Simulation summary

| formula | functional | remark | result |
|---|---|---|---|
| LaOI on Bi2Se3 | r2SCAN+rVV10 | - | binding energy E_b 11.2 meV/Å^2; vdW gap width 3.60 angstrom; interface dipole energy -0.0920 eV |
| monolayer BiBrTe stacked on monolayer GeH | r2SCAN+rVV10 | - | binding energy E_b 8.04 meV/Å^2; vdW gap width 2.83 angstrom; interface dipole energy -0.0151 eV |
| monolayer ScOBr stacked on monolayer GaSe | r2SCAN+rVV10 | - | binding energy E_b 10.1 meV/Å^2; vdW gap width 3.66 angstrom; interface dipole energy -0.0129 eV |
| monolayer MoxW1−xTe2 (x = 0.5) stacked on monolayer MoS2 | r2SCAN+rVV10 | - | binding energy E_b 17.6 meV/Å^2; vdW gap width 3.63 angstrom; interface dipole energy -0.111 eV |
| SnS on WSi2N4 | r2SCAN+rVV10 | - | binding energy E_b 17.8 meV/Å^2; vdW gap width 3.42 angstrom; interface dipole energy 0.226 eV |
| monolayer MgCl2 stacked on monolayer MoTe2 | r2SCAN+rVV10 | - | binding energy E_b 11.4 meV/Å^2; vdW gap width 3.71 angstrom; interface dipole energy -0.122 eV |
| monolayer MoxW1−xSe2 (x = 0.25) stacked on monolayer Sb2Te3 | r2SCAN+rVV10 | - | binding energy E_b 15.9 meV/Å^2; vdW gap width 3.62 angstrom; interface dipole energy -0.0192 eV |
| monolayer WSi2N4 stacked on monolayer In2Se3-tet | r2SCAN+rVV10 | - | binding energy E_b 16.1 meV/Å^2; vdW gap width 3.35 angstrom; interface dipole energy -0.114 eV |
| In2Se3-oct on WS2 | r2SCAN+rVV10 | - | binding energy E_b 15.5 meV/Å^2; vdW gap width 3.44 angstrom; interface dipole energy 0.141 eV |
| MoSSe on In2Se3-oct | r2SCAN+rVV10 | - | binding energy E_b 15.5 meV/Å^2; vdW gap width 3.49 angstrom; interface dipole energy -0.234 eV |
| monolayer Ca(OH)2 stacked on monolayer MoO3 | r2SCAN+rVV10 | unreliable, as it has next to no gap | binding energy E_b 13.7 meV/Å^2; vdW gap width 1.85 angstrom |
| monolayer ZnPS3 stacked on monolayer GeS | r2SCAN+rVV10 | - | binding energy E_b 15.8 meV/Å^2; vdW gap width 3.38 angstrom; interface dipole energy -0.0974 eV |